Simulation summary

Compound & Space group & Method & Remark & Maximum zone-center phonon frequency (no LO-TO splitting) [1/cm] \\
\hline
Sr$_3$BaH$_4$N$_4$ & Imm2, No. 44 & r²SCAN+D4 & without LO-TO splitting & 3278 \\
MoW$_2$TaAs$_4$ & Pmm2, No. 25 & PET-MAD-S 1.6 (machine-learned potential) & without LO-TO splitting & 283 \\